{"compound": "Na3LiNiSeO6", "space_group": "C2", "method": "r2SCAN+U shifted to the HSE06 gap", "static refractive index n(0)": 1.80, "ε∞": 3.25, "real refractive index (589 nm)": 1.83, "long-wavelength refractive-index anisotropy": 0.066, "double refraction for 589 nm light": 0.073, "Abbe no.": 36}
{"compound": "cesium copper hafnium telluride Cs2Cu2HfTe4", "space_group": "No. 21", "method": "r2SCAN+rVV10 shifted to the HSE06 gap", "static refractive index n(0)": 2.50, "ε∞": 6.27, "real refractive index (589 nm)": 2.76, "long-wavelength refractive-index anisotropy": 0.111, "double refraction for 589 nm light": 0.160, "absorption threshold for vertical transitions at α = 1 μm⁻¹ [eV]": 2.50}
{"compound": "C14H10BrN3", "space_group": "No. 9", "method": "r2SCAN+rVV10 shifted to the HSE06 gap", "static refractive index n(0)": 1.98, "ε∞": 3.91, "real refractive index (589 nm)": 2.16, "long-wavelength refractive-index anisotropy": 0.664, "double refraction for 589 nm light": 0.893, "Abbe no.": 4.9}
{"compound": "strontium magnesium titanium nitride SrMg3TiN4", "space_group": "No. 88", "method": "r2SCAN shifted to the HSE06 gap", "static refractive index n(0)": 2.27, "ε∞": 5.14, "real refractive index (589 nm)": 2.37, "long-wavelength refractive-index anisotropy": 0.053, "double refraction for 589 nm light": 0.071, "Abbe no.": 17}
{"compound": "InGa2AlO6", "space_group": "C2/c", "method": "r2SCAN shifted to the HSE06 gap", "static refractive index n(0)": 1.84, "ε∞": 3.40, "real refractive index (589 nm)": 1.87, "long-wavelength refractive-index anisotropy": 0.045, "double refraction for 589 nm light": 0.044, "Abbe no.": 40}
{"compound": "AgGaO8S2", "space_group": "No. 12", "method": "r2SCAN shifted to the HSE06 gap", "static refractive index n(0)": 1.67, "ε∞": 2.80, "real refractive index (589 nm)": 1.69, "long-wavelength refractive-index anisotropy": 0.030, "double refraction for 589 nm light": 0.032, "Abbe no.": 70}
{"compound": "BiFS", "space_group": "No. 186", "method": "r2SCAN shifted to the HSE06 gap + spin-orbit coupling", "static refractive index n(0)": 2.72, "ε∞": 7.42, "real refractive index (589 nm)": 3.25, "long-wavelength refractive-index anisotropy": 0.069, "double refraction for 589 nm light": 0.293, "absorption threshold for vertical transitions at α = 1 μm⁻¹ [eV]": 2.04}
{"compound": "CuLaSSe2Sr", "space_group": "No. 63", "method": "r2SCAN+rVV10 shifted to the HSE06 gap", "static refractive index n(0)": 2.54, "ε∞": 6.43, "real refractive index (589 nm)": 2.74, "long-wavelength refractive-index anisotropy": 0.061, "double refraction for 589 nm light": 0.049, "absorption threshold for vertical transitions at α = 1 μm⁻¹ [eV]": 2.58}
{"compound": "NaLi2Bi3S6", "space_group": "C2/m", "method": "r2SCAN shifted to the HSE06 gap + spin-orbit coupling", "static refractive index n(0)": 3.14, "ε∞": 9.89, "real refractive index (589 nm)": 3.88, "long-wavelength refractive-index anisotropy": 0.230, "double refraction for 589 nm light": 0.612, "absorption threshold for vertical transitions at α = 1 μm⁻¹ [eV]": 1.53}
{"compound": "IrP2 (iridium diphosphide)", "space_group": "No. 14", "method": "r2SCAN shifted to the HSE06 gap", "static refractive index n(0)": 3.72, "ε∞": 13.8, "real refractive index (589 nm)": 4.44, "long-wavelength refractive-index anisotropy": 0.133, "double refraction for 589 nm light": 0.489, "absorption threshold for vertical transitions at α = 1 μm⁻¹ [eV]": 2.12}
{"compound": "V3SeCl7", "space_group": "Cm", "method": "r2SCAN+U+rVV10 shifted to the HSE06 gap", "static refractive index n(0)": 2.14, "ε∞": 4.56, "real refractive index (589 nm)": 2.33, "long-wavelength refractive-index anisotropy": 0.205, "double refraction for 589 nm light": 0.365, "absorption threshold for vertical transitions at α = 1 μm⁻¹ [eV]": 2.29}
{"compound": "calcium silver chromium fluoride CaAg2CrF8", "space_group": "No. 10", "method": "r2SCAN+U shifted to the HSE06 gap", "static refractive index n(0)": 2.42, "ε∞": 5.85, "real refractive index (589 nm)": 1.25, "long-wavelength refractive-index anisotropy": 1.725, "double refraction for 589 nm light": 0.858, "absorption threshold for vertical transitions at α = 1 μm⁻¹ [eV]": 0.80}
{"compound": "C18H10N2O", "space_group": "P-1", "method": "r2SCAN+rVV10 shifted to the HSE06 gap", "static refractive index n(0)": 2.01, "ε∞": 4.06, "real refractive index (589 nm)": 2.25, "long-wavelength refractive-index anisotropy": 0.776, "double refraction for 589 nm light": 1.194, "absorption threshold for vertical transitions at α = 1 μm⁻¹ [eV]": 2.60}
{"compound": "Ba3N7P3", "space_group": "No. 13", "method": "r2SCAN shifted to the HSE06 gap", "static refractive index n(0)": 2.11, "ε∞": 4.43, "real refractive index (589 nm)": 2.16, "long-wavelength refractive-index anisotropy": 0.048, "double refraction for 589 nm light": 0.060, "Abbe no.": 29}
{"compound": "Rb3Cr2NpSe6", "space_group": "C2/m", "method": "r2SCAN+rVV10 shifted to the HSE06 gap", "static refractive index n(0)": 2.68, "ε∞": 7.20, "real refractive index (589 nm)": 2.07, "long-wavelength refractive-index anisotropy": 0.449, "double refraction for 589 nm light": 0.568, "absorption threshold for vertical transitions at α = 1 μm⁻¹ [eV]": 1.41}
{"compound": "potassium copper cadmium fluoride K3CuCd2F9", "space_group": "No. 12", "method": "r2SCAN shifted to the HSE06 gap", "static refractive index n(0)": 1.46, "ε∞": 2.12, "real refractive index (589 nm)": 1.47, "long-wavelength refractive-index anisotropy": 0.009, "double refraction for 589 nm light": 0.009, "Abbe no.": 80}
{"compound": "O7SbY3", "space_group": "No. 63", "method": "r2SCAN shifted to the HSE06 gap", "static refractive index n(0)": 1.92, "ε∞": 3.68, "real refractive index (589 nm)": 1.95, "long-wavelength refractive-index anisotropy": 0.009, "double refraction for 589 nm light": 0.010, "Abbe no.": 46}
{"compound": "radium dysprosium silver telluride RaDyAgTe3", "space_group": "No. 63", "method": "r2SCAN+rVV10 shifted to the HSE06 gap", "static refractive index n(0)": 2.78, "ε∞": 7.75, "real refractive index (589 nm)": 3.14, "long-wavelength refractive-index anisotropy": 0.080, "double refraction for 589 nm light": 0.047, "absorption threshold for vertical transitions at α = 1 μm⁻¹ [eV]": 1.84}
{"compound": "Li2(NH3BH3)(BH4)2", "space_group": "Pnma", "method": "r2SCAN shifted to the HSE06 gap", "static refractive index n(0)": 1.57, "ε∞": 2.46, "real refractive index (589 nm)": 1.59, "long-wavelength refractive-index anisotropy": 0.010, "double refraction for 589 nm light": 0.011, "Abbe no.": 51}
{"compound": "rubidium lithium uranium chloride RbLiUCl5", "space_group": "No. 15", "method": "r2SCAN+U shifted to the HSE06 gap", "static refractive index n(0)": 1.65, "ε∞": 2.73, "real refractive index (589 nm)": 1.69, "long-wavelength refractive-index anisotropy": 0.007, "double refraction for 589 nm light": 0.012, "Abbe no.": 17}
{"compound": "Ti2Pd2InBi", "space_group": "I-42d", "method": "r2SCAN shifted to the HSE06 gap + spin-orbit coupling", "static refractive index n(0)": 4.90, "ε∞": 24.0, "real refractive index (589 nm)": 4.17, "long-wavelength refractive-index anisotropy": 0.022, "double refraction for 589 nm light": 0.133, "absorption threshold for vertical transitions at α = 1 μm⁻¹ [eV]": 0.96}
{"compound": "FeP3O9 (ferric metaphosphate)", "space_group": "No. 9", "method": "r2SCAN+U shifted to the HSE06 gap", "static refractive index n(0)": 1.67, "ε∞": 2.78, "real refractive index (589 nm)": 1.69, "long-wavelength refractive-index anisotropy": 0.024, "double refraction for 589 nm light": 0.026, "Abbe no.": 34}
{"compound": "AsIO5", "space_group": "No. 9", "method": "r2SCAN shifted to the HSE06 gap", "static refractive index n(0)": 2.01, "ε∞": 4.05, "real refractive index (589 nm)": 2.08, "long-wavelength refractive-index anisotropy": 0.144, "double refraction for 589 nm light": 0.175, "Abbe no.": 19}
{"compound": "BaCu2SnSe3S", "space_group": "P1", "method": "r2SCAN+rVV10 shifted to the HSE06 gap", "static refractive index n(0)": 2.68, "ε∞": 7.16, "real refractive index (589 nm)": 3.18, "long-wavelength refractive-index anisotropy": 0.438, "double refraction for 589 nm light": 0.816, "absorption threshold for vertical transitions at α = 1 μm⁻¹ [eV]": 1.79}
{"compound": "magnesium beryllium sulfide MgBe2S3", "space_group": "No. 9", "method": "r2SCAN shifted to the HSE06 gap", "static refractive index n(0)": 2.14, "ε∞": 4.58, "real refractive index (589 nm)": 2.20, "long-wavelength refractive-index anisotropy": 0.007, "double refraction for 589 nm light": 0.008, "Abbe no.": 29}
{"compound": "FFrI2", "space_group": "No. 123", "method": "r2SCAN+rVV10 shifted to the HSE06 gap", "static refractive index n(0)": 2.00, "ε∞": 4.01, "real refractive index (589 nm)": 2.13, "long-wavelength refractive-index anisotropy": 0.786, "double refraction for 589 nm light": 1.015, "absorption threshold for vertical transitions at α = 1 μm⁻¹ [eV]": 3.44}
{"compound": "C12H8MnN4S2", "space_group": "No. 15", "method": "r2SCAN+rVV10 shifted to the HSE06 gap", "static refractive index n(0)": 1.87, "ε∞": 3.50, "real refractive index (589 nm)": 1.93, "long-wavelength refractive-index anisotropy": 0.362, "double refraction for 589 nm light": 0.402, "Abbe no.": 20}
{"compound": "K2TiSi3O9·H2O", "space_group": "P212121", "method": "r2SCAN shifted to the HSE06 gap", "static refractive index n(0)": 1.65, "ε∞": 2.72, "real refractive index (589 nm)": 1.67, "long-wavelength refractive-index anisotropy": 0.023, "double refraction for 589 nm light": 0.025, "Abbe no.": 39}
{"compound": "Bi3O4At", "space_group": "P4/mmm", "method": "r2SCAN shifted to the HSE06 gap", "static refractive index n(0)": 2.66, "ε∞": 7.08, "real refractive index (589 nm)": 2.97, "long-wavelength refractive-index anisotropy": 0.176, "double refraction for 589 nm light": 0.356, "absorption threshold for vertical transitions at α = 1 μm⁻¹ [eV]": 1.86}
{"compound": "BrLuTe", "space_group": "No. 59", "method": "r2SCAN+rVV10 shifted to the HSE06 gap", "static refractive index n(0)": 2.43, "ε∞": 5.89, "real refractive index (589 nm)": 2.64, "long-wavelength refractive-index anisotropy": 0.316, "double refraction for 589 nm light": 0.482, "absorption threshold for vertical transitions at α = 1 μm⁻¹ [eV]": 2.93}
{"compound": "Cs2BaSn2Se4", "space_group": "C2/m", "method": "r2SCAN+rVV10 shifted to the HSE06 gap", "static refractive index n(0)": 2.66, "ε∞": 7.06, "real refractive index (589 nm)": 3.77, "long-wavelength refractive-index anisotropy": 0.498, "double refraction for 589 nm light": 3.026, "absorption threshold for vertical transitions at α = 1 μm⁻¹ [eV]": 1.41}
{"compound": "Rb4RuH6", "space_group": "R-3c", "method": "r2SCAN shifted to the HSE06 gap", "static refractive index n(0)": 1.83, "ε∞": 3.34, "real refractive index (589 nm)": 1.94, "long-wavelength refractive-index anisotropy": 0.008, "double refraction for 589 nm light": 0.011, "absorption threshold for vertical transitions at α = 1 μm⁻¹ [eV]": 2.34}